Computed values

Q: What does HSE06 give for the point defect Sn$_{\mathrm{Bi}}$ in a sheet of SiBiTe$_{3}$ (1 in 6) (remark: doubtful: it includes the strain energy of another functional's geometry)?
A: The ΔE$_{sub}$ is 0.36 eV.

Q: What does mBEEF give for the point defect Zn$_{\mathrm{Cu}}$ in CaMg$_{2}$Cu$_{2}$ (#139) (1 in 10) (remark: doubtful: it includes the strain energy of another functional's geometry)?
A: The ΔE$_{sub}$ is -0.14 eV.

Task: estimate the r²SCAN result for the point defect Mg$_{\mathrm{Zn}}$ (next to 3 Pt and 5 Zn) in Ca$_{3}$Pt$_{4}$Zn$_{7}$ (#2) (1 in 14).
Answer: ΔE$_{sub}$ -0.10 eV

Task: estimate the PBEsol result for the point defect Sb$_{\mathrm{Po}}$ in FrLiZnPo$_{2}$ (#119) (1 in 10).
Answer: ΔE$_{sub}$ 1.30 eV

Q: What does r²SCAN give for Cu substituting for Co in TiVMoCo (P4mm) (1 in 8)?
A: The ΔE$_{sub}$ is 0.22 eV.

Task: estimate the r2SCAN+D3(BJ) result for the point defect W$_{\mathrm{Ga}}$ in zincblende gallium phosphide (1 in 16).
Answer: ΔE$_{sub}$ 3.13 eV

Task: estimate the r2SCAN+D3(BJ) result for Ga substituting for Ge in Ti5Ge3 (P-31m) (1 in 18) (remark: doubtful: it includes the strain energy of another functional's geometry).
Answer: ΔE$_{sub}$ 0.66 eV

Q: What does AM05 give for the point defect Pb$_{\mathrm{Al}}$ in RuFeAl$_{2}$ (#225) (1 in 16) (remark: doubtful: it includes the strain energy of another functional's geometry)?
A: The ΔE$_{sub}$ is 3.39 eV.

Task: estimate the PBEsol result for the point defect Hf$_{\mathrm{W}}$ in WFePt$_{2}$ (#123) (1 in 8).
Answer: ΔE$_{sub}$ -1.40 eV

Q: What does MACE-MPA-0 (machine-learned potential) give for the point defect In$_{\mathrm{Mg}}$ (site 1 of 3) in wadsleyite (magnesium orthosilicate) (1 in 8)?
A: The ΔE$_{sub}$ is 4.78 eV.

Task: estimate the PBEsol result for the point defect Sb$_{\mathrm{Te}}$ (site 1 of 5) in Ga$_{7}$Te$_{10}$ (#155) (1 in 20).
Answer: ΔE$_{sub}$ 0.83 eV

Task: estimate the OFR2 result for the point defect Sn$_{\mathrm{N}}$ in Ag$_{3}$NO$_{3}$Se (#161) (1 in 4) (remark: doubtful: it includes the strain energy of another functional's geometry).
Answer: ΔE$_{sub}$ -0.36 eV

Task: estimate the r2SCAN+SOC result for the point defect Ge$_{\mathrm{B}}$ (next to 1 C) in B$_{6}$C (#166) (1 in 48).
Answer: ΔE$_{sub}$ 2.77 eV

Task: estimate the HSE06 result for the point defect Pb$_{\mathrm{In}}$ (site 3 of 3) in YIn$_{6}$GaN$_{8}$ (#111) (1 in 12) (remark: doubtful: it includes the strain energy of another functional's geometry).
Answer: ΔE$_{sub}$ 2.14 eV

Task: estimate the SevenNet-l3i5 (machine-learned potential) result for the point defect Sn$_{\mathrm{Co}}$ in hcp cobalt (1 in 36).
Answer: ΔE$_{sub}$ 0.46 eV

Task: estimate the r2SCAN-L result for the point defect Pd$_{\mathrm{Mg}}$ in chalcopyrite magnesium germanium phosphide (1 in 8).
Answer: ΔE$_{sub}$ 1.62 eV

Q: What does r²SCAN give for Mg substituting for In in In2MnTeO8 (Cmmm) (1 in 4)?
A: The ΔE$_{sub}$ is -0.89 eV.

Task: estimate the AM05 result for In substituting for B in CuBS2 (I-42d) (1 in 8) (remark: doubtful: it includes the strain energy of another functional's geometry).
Answer: ΔE$_{sub}$ 0.94 eV

Task: estimate the BEEF-vdW result for the point defect Ru$_{\mathrm{Fe}}$ in SrSc$_{2}$FeO$_{6}$ (#148) (1 in 4) (remark: doubtful: it includes the strain energy of another functional's geometry).
Answer: ΔE$_{sub}$ 1.58 eV

Q: What does vdW-DF2 give for the point defect Pb$_{\mathrm{Bi}}$ in bismuth oxytelluride (Bi$_{2}$O$_{2}$Te) (#139) (1 in 10) (remark: doubtful: it includes the strain energy of another functional's geometry)?
A: The ΔE$_{sub}$ is -0.60 eV.

Q: What does r2SCAN+rVV10 give for the point defect As$_{\mathrm{W}}$ in zinc tungstate (ZnWO$_{4}$) (#13) (1 in 4)?
A: The ΔE$_{sub}$ is 6.27 eV.

Task: estimate the r2SCAN+rVV10 result for the point defect Nb$_{\mathrm{Si}}$ in zinc silicate (Zn$_{2}$SiO$_{4}$) (#122) (1 in 4) (remark: doubtful: a missing or small moment may come from starting with too little spin, or none).
Answer: ΔE$_{sub}$ 2.68 eV

Q: What does PET-OMat-S+D3(BJ) (machine-learned potential) give for the point defect Nb$_{\mathrm{Bi}}$ (site 1 of 3) in nevskite (bismuth monoselenide) (#164) (1 in 18)?
A: The ΔE$_{sub}$ is 0.37 eV.

Q: What does r²SCAN give for the point defect Cl$_{\mathrm{Te}}$ (site 2 of 2) in ordered ZnS$_{0.75}$Te$_{0.25}$ (#160) (1 in 6)?
A: The ΔE$_{sub}$ is 0.29 eV.

Q: What does r2SCAN+D3(BJ) give for the point defect Se$_{\mathrm{Br}}$ (6-fold site) in ordered Rb$_{0.5}$Li$_{0.5}$Br (#129) (1 in 16) (remark: doubtful: it includes the strain energy of another functional's geometry)?
A: The ΔE$_{sub}$ is 3.26 eV.

Task: estimate the SevenNet-l3i5 (machine-learned potential) result for the point defect Li$_{\mathrm{Sn}}$ in D019 Ti$_{3}$Sn (#194) (1 in 6).
Answer: ΔE$_{sub}$ 2.22 eV

Task: estimate the PBEsol result for Si substituting for P (site 1 of 2) in In4P2AsSb (I-4) (1 in 10).
Answer: ΔE$_{sub}$ 1.39 eV

Q: What does BEEF-vdW give for the point defect Nb$_{\mathrm{Ti}}$ in Ti$_{3}$Ag$_{3}$S$_{8}$ (#166) (1 in 6)?
A: The ΔE$_{sub}$ is 0.86 eV.

Q: What does HSE06 give for the point defect I$_{\mathrm{Te}}$ in ordered Mg$_{0.5}$Cd$_{0.5}$S$_{0.75}$Te$_{0.25}$ (#160) (1 in 4) (remark: doubtful)?
A: The ΔE$_{sub}$ is 0.91 eV.

Q: What does PBEsol give for the point defect Bi$_{\mathrm{Pb}}$ (site 2 of 7) in Pb$_{7}$S$_{3}$Se$_{3}$Te (#1) (1 in 14)?
A: The ΔE$_{sub}$ is 0.77 eV.

Task: estimate the HSE06 result for the point defect Mg$_{\mathrm{Ag}}$ in Pt$_{3}$Ag (#187) (1 in 9).
Answer: ΔE$_{sub}$ -1.89 eV

Task: estimate the PET-MAD-S 1.6 (machine-learned potential) result for the point defect Sn$_{\mathrm{Sb}}$ (next to 3 Hf and 2 Mo) in HfMoSb$_{4}$ (#8) (1 in 32).
Answer: ΔE$_{sub}$ 0.63 eV